DFT results

Ta2NbC3(001) (Immm), film thickness 19.0 Å
functional: PBE
work function: 4.2 eV

InGaAlAs3 (P3m1), neutral antisite Al on the Ga sublattice, relative to the pure elements, supercell of 24 atoms
functional: rSCAN
remark: doubtful: it includes the strain energy of another functional's geometry
formation energy: -0.4 eV